orthorhombic Sc8Ru6CoRh [Cmmm], +4.5% uniaxial deformation along [010] | DFT (PBEsol) | volume: 16.1 A^3/atom
tetragonal Cu9Hg2Ge [P4/mmm], lattice fixed to that of Cu9Zn2Ge | DFT (PBEsol) | density of states N(E) averaged over approximately EF ± 0.4 eV: 0.250 states/eV per atom
tetragonal AgCu3Zn4 [P4/mmm] | DFT (PBEsol) | enthalpy of formation: -0.07 eV atom⁻¹
tetragonal Sr3HfTiO7 [I4mm], (110)-plane biaxial strain: +2.25% | r2SCAN meta-GGA | E(ε) − E(0): 11.71 meV atom⁻¹ | average of the two in-plane principal stresses (tension taken as positive): 5.992 GPa
orthorhombic Ni4Ru3Al [Pmmm], (001)-plane biaxial strain: +0.75% | r2SCAN meta-GGA | density of states N(E) averaged over approximately EF ± 0.2 eV: 1.137 states/eV per atom | E(ε) − E(0): 1.237 meV atom⁻¹ | average of the two in-plane principal stresses (tension taken as positive): 2.108 GPa
monoclinic SnPbSSe [P2/m] | MACE-MPA-0 (machine-learned potential) | softest optical mode frequency at q = 0 (negative if unstable): -73.43 1/cm
Mo4Mn5CrNi2 [C2/m] | r2SCAN meta-GGA | average Ni-site bond length (6 nearest neighbors): 2.386 Å
orthorhombic Hf3NbO8 [Cmmm], -1% uniaxial deformation along [001] | HSE06 hybrid DFT (remark: doubtful: a missing or small moment may come from starting with too little spin, or none) | density of states N(E) averaged over approximately EF ± 0.4 eV: 0.254 states/eV per atom
hexagonal Fe3In [P63/mmc], parallel (FM) spin order | PBEsol+SOC | net magnetic moment μ: 1.66 Bohr magnetons per atom
tetragonal Zr2AuAl [I4/mmm] | MACE-MPA-0 (machine-learned potential) | bulk modulus K: 114 GPa
Ti3Ge [Pm-3n] | r2SCAN meta-GGA | density of states N(E) averaged over approximately EF ± 0.2 eV: 1.434 states/eV per atom
TiMo4Al [C2/m], +1.5% uniaxial strain along [001] | r2SCAN meta-GGA | unit cell dimension a: 9.786 Å | unit-cell edge length b: 3.163 Å | lattice constant c: 6.412 Å | theoretical density: 8.073 g cm⁻³ | average nearest-neighbour interatomic distance: 2.658 Å | shortest Mo–X distance (X in the first shell): 2.616 Å
tetragonal V5Ru2Fe [I4/mmm], -1% uniaxial deformation along [001] | DFT-LDA | calculated VBM–CBM gap: 0.00 eV
tetragonal NbRuMo6 [P4/mmm] | MS-B86bl | volume: 15.6 A^3/atom
monoclinic PbTiGe2O7 [C2], lattice fixed to that of CaTiGe2O7 | HSE06 hybrid DFT | calculated lowest direct bandgap: 3.655 eV
cubic NbB12 [Fm-3m] | LAK | enthalpy of formation: -0.04 eV atom⁻¹
MgSnSSe [P63mc] | HSE06 hybrid DFT | strong optical absorption onset E_onset at 10 μm⁻¹: 2.848 eV | reflectivity at 589 nm: 24.48 % | real part of the complex refractive index at 589 nm: 2.959 | Im(ñ) at 589 nm: 0.000 | real part of the complex refractive index at 193 nm: 1.629 | Im(ñ) at 193 nm: 1.582
monoclinic Au2CdSiS2Se2 [C2] | HSE06 hybrid DFT | bulk modulus K: 39 GPa
orthorhombic Au2CdSiSe4 [Pmn21] | DFT (PBEsol) | volume: 24.4 A^3/atom
cubic Ba2MnMoO6 [Fm-3m] | AK13 (remark: doubtful: the result may owe much to the strain of another method's geometry) | net magnetic moment μ: 0.44 Bohr magnetons per atom
hexagonal Hf2InP [P63/mmc], (0001)-plane biaxial strain: -0.75% | r2SCAN meta-GGA | calculated VBM–CBM gap: 0.00 eV
cotunnite HfO2 [Pnma], +3% biaxial strain in the (001) plane, other dimensions held | GLLB-SC | reciprocal of the direction-averaged inverse hole effective mass: 1.255 m0
SnHgZn2S4 [I-42m] | HSE06 hybrid DFT | calculated lowest direct bandgap: 2.226 eV
tetragonal LaRhGa4Si2 [P4/mmm], lattice fixed to that of LaRhAl4Si2 | HSE06 hybrid DFT | density of states N(E) averaged over approximately EF ± 0.2 eV: 0.233 states/eV per atom | Hill-averaged shear modulus GH: 36.02 GPa | polycrystalline Young's modulus (Hill): 97.11 GPa | second-order elastic constant C11: 150.8 GPa | second-order elastic constant C12: 90.42 GPa | second-order elastic constant C13: 81.11 GPa